- trigonal La3GeS2 [P-3m1, trigonal]: PBEsol lowest optical phonon at the zone centre (negative if imaginary) 82.01 cm⁻¹
- orthorhombic Pd2PtSn2 [Cmc21, orthorhombic]: PBEsol lowest optical phonon at the zone centre (negative if imaginary) 54.87 cm⁻¹
- Hf2CoSi2 [C2/m]: PET-OMat-S (machine-learned potential) lowest optical phonon at the zone centre (negative if imaginary) 94.55 cm⁻¹
- hexagonal TaW3N4 [P-6m2, hexagonal]: PET-OMat-S (machine-learned potential) lowest optical phonon at the zone centre (negative if imaginary) 56.77 cm⁻¹
- hexagonal Sc2TiZn6 [P6/mmm, hexagonal]: PBEsol lowest optical phonon at the zone centre (negative if imaginary) 98.81 cm⁻¹
- monoclinic Pd4Au3Sn2 [C2/m, monoclinic]: PET-OMAD-S (machine-learned potential) lowest optical phonon at the zone centre (negative if imaginary) 41.58 cm⁻¹
- trigonal BaMg2P2O8 [P-3, trigonal]: PBEsol lowest optical phonon at the zone centre (negative if imaginary) 61.38 cm⁻¹
- tetragonal Mg2Pd [I4/mcm, tetragonal]: PBEsol lowest optical phonon at the zone centre (negative if imaginary) 109.6 cm⁻¹
- monoclinic BaCaNi [P21/m, monoclinic]: PET-OMat-S (machine-learned potential) lowest optical phonon at the zone centre (negative if imaginary) 48.70 cm⁻¹
- tetragonal Zr4NiGe [I422, tetragonal]: PBEsol lowest optical phonon at the zone centre (negative if imaginary) 66.46 cm⁻¹
- rhombohedral Sb3Se4 [R-3m, rhombohedral]: rVV10 lowest optical phonon at the zone centre (negative if imaginary) 36.78 cm⁻¹
- tetragonal WCo5Al4 [P4/mmm, tetragonal]: PET-OMat-S (machine-learned potential) lowest optical phonon at the zone centre (negative if imaginary) 83.94 cm⁻¹